r2SCAN on r2SCAN+rVV10 geometries predicts that a surface Rh atom (bonded to 9 Rh, and to C and Hf of the adsorbate; 0.3 Å above the adsorbate-free surface's top heavy atom) beside intact adsorbed HfCp(NMe2)3 on bare Rh(111) slab (adsorbate coverage of 1.01 per nm²) (remark: partly dissociated, with a bond stretched by over 18%) has an atoms-in-molecules (AIM) charge on Rh in the ground state of -0.16 e and a Bader charge of Rh with the core hole (hole charge included) of -0.23 e.